Sc3Rh4Zn (space group No. 166) by r2SCAN meta-GGA -> cell parameter a 4.459 Å, lattice constant c 21.78 Å, ρ 8.130 g/cm³, average distance from each atom to its closest neighbor 2.661 Å, minimum atomic pair distance r_min 2.618 Å
Ba2ScAgO4 (space group No. 123) by r2SCAN meta-GGA -> cell parameter a 4.128 Å, lattice constant c 8.415 Å